Simulation summary

At the RPBE//rev-vdW-DF2 level, SiH$_{3}$SiHSiH$_{3}$ adspecies on the Si termination of tetragonal WSi$_{2}$(112) (remark: the same calculation in rev-vdW-DF2 missed its lab check) shows a formation energy (against SiH4(g) and H2(g)) of -0.31 eV.